Calculations on orthorhombic Y4Sc5 [Fmmm, No. 69] with r2SCAN meta-GGA yield a net spin moment of 0.00 Bohr magnetons per atom.
Calculations on Sr8In2P [C2/m] with r2SCAN meta-GGA yield a net spin moment of 0.11 Bohr magnetons per atom.
Calculations on triclinic C14H20MnN2O14 [P-1, No. 2] with r2SCAN+U+rVV10 yield a net spin moment of 0.10 Bohr magnetons per atom.
Calculations on tetragonal VNi12Sb3 [P4/mmm, No. 123] with r2SCAN meta-GGA yield a net spin moment of 0.10 Bohr magnetons per atom.
With r2SCAN meta-GGA, we obtain for tetragonal SrTiIr [P4/nmm, No. 129] a net spin moment of 0.00 Bohr magnetons per atom.
With r2SCAN meta-GGA, we obtain for cubic ZrRuPtIn [F-43m, No. 216] a net spin moment of 0.00 Bohr magnetons per atom.
Calculations on monoclinic EuAsO2I [P2_1/m, No. 11] with r2SCAN meta-GGA yield a net spin moment of 1.40 Bohr magnetons per atom.
With r2SCAN meta-GGA, we obtain for V12Pt3As [Pmmm] a net spin moment of 0.00 Bohr magnetons per atom.
Calculations on U2Ru3Si5 [C2/c] with r2SCAN meta-GGA yield a net spin moment of 0.00 Bohr magnetons per atom.
With r2SCAN meta-GGA, we obtain for hexagonal RuV3S6 [P6_322, No. 182] a net spin moment of 0.00 Bohr magnetons per atom.
With r2SCAN meta-GGA, we obtain for Y4CTe [C2/c] a net spin moment of 0.04 Bohr magnetons per atom.
With r2SCAN+rVV10, we obtain for Rb3U2TiTe6 [C2/m] a net spin moment of 0.58 Bohr magnetons per atom.
With r2SCAN meta-GGA, we obtain for cubic MgZrCoNi [F-43m, No. 216] a net spin moment of 0.00 Bohr magnetons per atom.
With r2SCAN meta-GGA, we obtain for CeRuSi3 [I4mm] a net spin moment of 0.00 Bohr magnetons per atom.
With r2SCAN meta-GGA, we obtain for monoclinic Ca8NiZn2 [C2/m, No. 12] a net spin moment of 0.03 Bohr magnetons per atom.
Calculations on triclinic C22H22CoN4O6 [P-1, No. 2] with r2SCAN+rVV10 yield a net spin moment of 0.05 Bohr magnetons per atom.